| Compound | Symmetry | Functional | Enthalpy of mixing ΔH_mix from the F-43m end members CdTe and ZnTe [meV atom⁻¹] |
|---|---|---|---|
| ordered Zn0.5Cd0.5Te | No. 115 | LDA | 10.57 |